DFT results

Formula  Space group  Case  Theory  Remark  Formation energy with the Fermi level at midgap [eV]
monoclinic Al4GeO8  C2/m, no. 12  gallium atom occupying a germanium lattice site, under the most favorable growth conditions for the defect  r2SCAN with HSE06 band edges  further charges may be stable  0.18